SrAl₂HfO₆ (P4/mmm, no. 123) by MACE-MPA-0 (machine-learned potential) -> lowest zone-centre optic mode frequency (negative when imaginary) -180.2 1/cm
TiSi (Cmmm, no. 65), +1.5% (001) biaxial strain by DFT-LDA -> lowest zone-centre optic mode frequency (negative when imaginary) 142.6 1/cm
TiAl3-type NbGa₃, at a pressure of 15 GPa by GGA-PBEsol -> lowest zone-centre optic mode frequency (negative when imaginary) 108.4 1/cm
Cu3Au-type ZrIr₃ by DFT-LDA -> lowest zone-centre optic mode frequency (negative when imaginary) 147.6 1/cm